{"formula": "SnSiO4", "sg": "Cmmm", "case": "under biaxial strain of -0.75% in the (010) plane", "xc": "PW91", "E_strain [meV atom⁻¹]": 2.489, "mean in-plane normal stress in the tension-positive convention [GPa]": -5.215}
{"formula": "Se", "sg": "P3121", "case": "-2% biaxial strain in the (0001) plane", "xc": "DFT (LDA)", "E_strain [meV atom⁻¹]": 3.297, "mean in-plane normal stress in the tension-positive convention [GPa]": -1.059}
{"formula": "AlGa3N2P2", "sg": "P3m1", "case": "under biaxial strain of +2.4% in the (0001) plane", "xc": "DFT-r2SCAN", "remark": "doubtful: it includes the strain energy of another functional's geometry", "E_strain [meV atom⁻¹]": 7.813}
{"formula": "zinc telluride (ZnTe)", "sg": "F-43m", "case": "-3% (110) biaxial strain, out-of-plane dimension fixed", "xc": "r2SCAN+D3(BJ)", "E_strain [meV atom⁻¹]": 21.12, "mean in-plane normal stress in the tension-positive convention [GPa]": -4.277}